Simulation summary

vdW-DF-C09 run on orthorhombic TiZrSrBaO₆ (Pmm2), +1.5% uniaxial strain along [001] finished: mean electron effective mass = 0.60 electron masses
PBE run on Mg3Zn5O8 (Pm), +2% uniaxial strain along [001], other dimensions held finished: mean electron effective mass = 0.23 electron masses
r2SCAN+D3(BJ) run on trigonal ordered WS₀.₇₅Se₁.₂₅ (P3m1), -1% biaxial strain in the (0001) plane (remark: doubtful) finished: mean electron effective mass = 0.42 electron masses
PBE run on InGaAlP3 (P3m1), +2.4% shear strain between [1-100] and [0001] finished: mean electron effective mass = 0.11 electron masses
mBJ run on cubic NbNaO₃ (remark: doubtful) finished: mean electron effective mass = 0.52 electron masses
PBE run on tetragonal ZrSnSe₄ (I-4) finished: mean electron effective mass = 0.71 electron masses
PBE+D3(BJ) run on thortveitite-type Ca₂As₂O₇ (C2/m) finished: mean electron effective mass = 0.55 electron masses
r2SCAN run on monoclinic ZnCd₃Se₂Te₂ (Cm) finished: mean electron effective mass = 0.09 electron masses
mBJ run on monoclinic ScLuSi₂O₇ (C2/c), C2 order with 33% unlike pairs (remark: doubtful) finished: mean electron effective mass = 8.49 electron masses
AM05 run on cubic perovskite YAlO3 (Pm-3m) finished: mean electron effective mass = 0.45 electron masses
PBEsol run on tetragonal Zr₂CaBaO₆ (P4/mmm) finished: mean electron effective mass = 0.49 electron masses
PBEsol run on cubic TiZnLa₂O₆ (Fm-3m) finished: mean electron effective mass = 0.59 electron masses
PBEsol run on monoclinic Al₃In₂Sc₂N₇ (Cm), -2.25% biaxial strain in the (001) plane, other dimensions held finished: mean electron effective mass = 0.77 electron masses
PBEsol run on monoclinic ZrCe₃O₈ (C2/m), +0.75% biaxial strain in the (100) plane (remark: doubtful) finished: mean electron effective mass = 7.40 electron masses
LDA run on PbSnP2 (P3m1) (remark: doubtful: the gap is so narrow that the bands may be inverted) finished: mean electron effective mass = 0.31 electron masses
WC run on cubic TiZrBa₂O₆ (Fm-3m) finished: mean electron effective mass = 0.58 electron masses
LAK run on monoclinic ordered Sn₀.₁₂₅Si₀.₈₇₅C (Cm), +4.5% shear strain between [001] and [010] finished: mean electron effective mass = 0.37 electron masses
PBEsol run on cubic ordered Mg₀.₇₅Cd₀.₂₅O (Pm-3m), on the lattice of Mg3NiO4 finished: mean electron effective mass = 0.31 electron masses
BLYP run on Sn3Ge3N8 (Pm), +1.5% biaxial strain in the (001) plane finished: mean electron effective mass = 0.15 electron masses
r2SCAN+D3(BJ) run on monoclinic ordered WS₀.₅Se₁.₅ (C2/m), +3% shear strain between [010] and [100] (remark: doubtful) finished: mean electron effective mass = 0.51 electron masses
PBE run on trigonal Al₃SbAs₂ (P3m1) finished: mean electron effective mass = 0.09 electron masses
r2SCAN+rVV10 run on WMoTe4 (P-6m2) (remark: doubtful) finished: mean electron effective mass = 0.48 electron masses
r2SCAN run on orthorhombic Zr₂HfSiO₈ (Amm2), on the lattice of HfZr2TiO8 finished: mean electron effective mass = 0.80 electron masses
PBEsol run on rhombohedral BiNbLi₂O₆ (R-3), +1.5% uniaxial strain along [0001] finished: mean electron effective mass = 0.72 electron masses
PBE run on orthorhombic Zn₃CdSe₃Te (Pmm2), +1.8% shear strain between [010] and [100] finished: mean electron effective mass = 0.07 electron masses
PBEsol run on orthorhombic ZrGeO₄ (Pmn2₁) finished: mean electron effective mass = 0.39 electron masses
r2SCAN+SOC run on rhombohedral CdGaInO₄ (R3m) finished: mean electron effective mass = 0.18 electron masses
r2SCAN+D4 run on HAlO₂, ultrathin sheet, +2.4% uniaxial strain in its plane, at right angles to a shortest lattice vector, other dimensions held (remark: doubtful: the differences between the cells may be largely numerical noise or rounding) finished: mean electron effective mass = 0.67 electron masses
PBE run on LiBiTi2O6 (R3) finished: mean electron effective mass = 1.61 electron masses
PBEsol run on RbMg4YAs4 (P2/m) finished: mean electron effective mass = 0.33 electron masses
PBE+U run on orthorhombic MnLi₂F₄ (Cmmm) finished: mean electron effective mass = 0.61 electron masses
PBEsol run on W2TeSe3, sheet (remark: doubtful) finished: mean electron effective mass = 0.51 electron masses